Computed values

1. magnesium lead zinc sulfide (Mg₃Pb₃Zn₂S₈) (C2/m, no. 12), in the unit cell of Mg₃Cd₃Zn₂S₈: DFT-PBE CBM effective mass 0.39 mₑ
2. orthorhombic tridymite (SiO2) (C2221): DFT-PBE CBM effective mass 0.55 mₑ; vs measured: SiO2 (amorphous): electron mass = 0.5 m_e (film, tunnelling effective mass, thermally grown thin oxide, Fowler-Nordheim tunnelling)
3. ordered AlAs₀.₅Sb₀.₅ (R3m, no. 160): MS2 CBM effective mass 0.13 mₑ
4. lutetium indium tantalum oxide (LuInTa₂O₈) (P2, no. 3), biaxially strained by +1.5% in the (001) plane: DFT (r2SCAN) CBM effective mass 1.92 mₑ
5. LaTiNO₂ (Pmma, no. 51): RPBE CBM effective mass 0.47 mₑ
6. indium gallium aluminum phosphide (In₃Ga₂AlP₆) (P3m1, no. 156): DFT-PBEsol CBM effective mass 0.18 mₑ
7. KBiGe₂O₆ (I4̄2m, no. 121), in the unit cell of KBiHf₂O₆: DFT-PBEsol CBM effective mass 4.28 mₑ
8. TiGeO₄ (Pmmm, no. 47), +2% uniaxial deformation along [100]: PW91 CBM effective mass 0.43 mₑ
9. barium titanium oxide (BaTi₂O₅) (C2/m, no. 12), biaxially strained by -3% in the (001) plane: DFT (r2SCAN) CBM effective mass 0.84 mₑ
10. GaB₂As₃ (Imm2, no. 44), biaxially strained by +1% in the (001) plane: revPBE CBM effective mass 0.29 mₑ
11. cesium strontium chloride (CsSrCl₃) (Cm, no. 8): DFT (LDA) CBM effective mass 0.39 mₑ
12. magnesium tin oxide (MgSnO₃) (R32, no. 155): DFT-PBEsol CBM effective mass 0.26 mₑ